Simulation summary

Crystal, System, Method, "Nearest-neighbour distance dNN of As (neighbour: Zr), charge -1 [angstrom]", off-centre displacement of the As atom at charge -1 [angstrom]
m-zirconium(IV) oxide, "As substituting for O (AsO), Wyckoff 4e, neighbour shell 3 × Zr + 1 × O, d_avg = 2.21 Å", HSE06, 2.48, 1.01